Calculated properties

According to MACE-MPA-0 (machine-learned potential), 4H-zinc(II) sulfide [P6₃mc, hexagonal] (started as P63mc) has an energy difference ΔE with respect to the R3m phase of 0.61 meV per atom.
According to PBEsol+D3(BJ), 4H-carborundum [P6₃mc, hexagonal] (remark: doubtful: it includes the strain energy of another functional's geometry) has an energy difference ΔE with respect to the R3m phase of -1.02 meV per atom.
At the PBE+D3(BJ) level, tetragonal Cd₂SeTe [P4̄m2, tetragonal] shows an energy difference ΔE with respect to the R3m phase of -3.67 meV per atom.
At the MACE-MPA-0 (machine-learned potential) level, cubic rhenium ditelluride [Pa3̄, cubic] (remark: doubtful: it includes the strain energy of another functional's geometry) shows an energy difference ΔE with respect to the R3m phase of -21.21 meV per atom.
At the r2SCAN level, BaTiO3 [Amm2] (remark: doubtful: it includes the strain energy of another functional's geometry) shows an energy difference ΔE with respect to the R3m phase of 0.10 meV per atom.